tetragonal AuCs2I6Y (P4/mmm, tetragonal) by PBE (remark: doubtful) => average DOS within approximately ±0.2 eV of the Fermi level 0.070 states/eV per atom
tetragonal CoMgO4Pb2 (P4/mmm, tetragonal) by r²SCAN => average DOS within approximately ±0.2 eV of the Fermi level 0.275 states/eV per atom, spin polarisation near the Fermi level 18.14 %, max. atomic spin moment ms 0.440 Bohr magnetons
monoclinic GeSi3TiZr (C2, monoclinic), +2% biaxial strain in the (001) plane, other dimensions held by LDA => average DOS within approximately ±0.2 eV of the Fermi level 0.354 states/eV per atom, energy difference ΔE with respect to the unstrained lattice 11.40 meV per atom, average in-plane stress (σxx + σyy)/2 (tensile > 0) 6.136 GPa
cubic InK2Tl (F-43m, cubic) by LDA => average DOS within approximately ±0.2 eV of the Fermi level 0.272 states/eV per atom, mean Fermi velocity ⟨vF⟩ 5.299 10⁵ m/s